| Compound | Space group | System | Functional | Remark | Result |
|---|---|---|---|---|---|
| SrAuIn | Pnma | - | DFT (r2SCAN) | - | rms displacement along one axis at 298 K (Sr) 0.112 Å; rms displacement along one axis at 298 K (Au) 0.114 Å; rms displacement along one axis at 298 K (In) 0.108 Å |
| LiRaS3Y | Cmcm | calculated at 600 K | DFT (r2SCAN) | - | median free path (heat carriers) 6.7 nm; median speed (heat carriers) 2.3 km/s; median lifetime (heat carriers) 4.8 ps |
| Cu3F8Zn | P1 | - | DFT (r2SCAN) | - | isochoric specific heat at 298 K 0.627 J/(g K) |
| Ge3O4 | P42/mbc | - | hybrid DFT (HSE06) | - | electronic permittivity 4.63; refractive index 2.15; birefringence 0.049; reflectance below the gap 0.134; electronic polarisability 11.9 Å³ per formula unit |
| AgCu2NbSe4 | P-42m | holes | r2SCAN + SOC | - | Seebeck coefficient at 900 K (doping 1e+18 per cm³) 702 μV/K; Seebeck coefficient at 900 K (doping 1e+19 per cm³) 506 μV/K; Seebeck coefficient at 900 K (doping 1e+20 per cm³) 312 μV/K; Seebeck coefficient at 900 K (doping 1e+21 per cm³) 143 μV/K |
| metavariscite-type InPO4·2H2O | - | - | DFT (r2SCAN) | - | vibrational free energy (50 K) 161 meV/atom; vibrational free energy (100 K) 159 meV/atom; vibrational free energy (200 K) 153 meV/atom; vibrational free energy (298 K) 141 meV/atom; vibrational free energy (600 K) 79 meV/atom; vibrational free energy (1000 K) -47 meV/atom |
| CuHg2BSe4 | I-4 | holes | r2SCAN + SOC | The undoped crystal's own electrons and holes change the coefficient by 10 μV/K or more up to 10¹⁹ per cm³ at 300 K, up to 10²⁰ at 600 K and up to 10²⁰ at 900 K, and the second set's often at heavier doping and lower temperature too. Those values, of which some even have their sign reversed, hang on the gap, and on giving electrons and holes the same relaxation time. r2SCAN usually makes a gap too narrow | highest power factor over relaxation time (with a coefficient of at least 100 microvolt per K, 300 K) 11 ×10¹⁰ W/(m K² s) |
| BiCuS3Sr | P21/m | - | DFT (r2SCAN) | - | rms displacement along one axis at 298 K (Sr) 0.106 Å; rms displacement along one axis at 298 K (Bi) 0.106 Å; rms displacement along one axis at 298 K (Cu) 0.141 Å; rms displacement along one axis at 298 K (S) 0.103 Å |
| Li4N3Ta | Ibca | - | DFT (r2SCAN) | - | rms displacement at 298 K (N, a) 0.077 Å; rms displacement at 298 K (N, b) 0.076 Å; rms displacement at 298 K (N, c) 0.076 Å |
| indium β-alumina (Al11InO17) | - | calculated at 600 K | DFT (r2SCAN) | - | cubic forces at classical thermal displacements percent of harmonic 17; four phonon percent of heat carrying phonons scattering 16; tunnelling percent of conductivity 33 |
| ordered SnSe0.5S0.5 | P21/m | - | r2SCAN+rVV10 | - | vibrational free energy (50 K) 22 meV/atom; vibrational free energy (100 K) 16 meV/atom; vibrational free energy (200 K) -11 meV/atom; vibrational free energy (298 K) -49 meV/atom; vibrational free energy (600 K) -209 meV/atom; vibrational free energy (1000 K) -481 meV/atom |
| jadeite (AlNaO6Si2) | C2/c | calculated at 300 K | DFT (r2SCAN) | - | frequency below which heat is carried in 100 nm grains (50%) 132 cm-1; frequency below which heat is carried in 100 nm grains (90%) 388 cm-1 |
| monoclinic NaS2Sb | C2/c | - | DFT (r2SCAN) | - | rms displacement at 298 K (S, a) 0.125 Å; rms displacement at 298 K (S, b) 0.152 Å; rms displacement at 298 K (S, c) 0.115 Å |
| Ag4HfTe4 | I-42m | calculated at 300 K | r2SCAN+rVV10 | - | frequency below which heat is carried in 100 nm grains (50%) 20 cm-1; frequency below which heat is carried in 100 nm grains (90%) 49 cm-1 |
| AlSiY | Cmcm | - | DFT (r2SCAN) | - | phonon-limited resistivity at 300 K 16.0 μΩ cm |
| Lu7O12Y | I212121 | - | DFT (r2SCAN) | - | static permittivity 12.7 |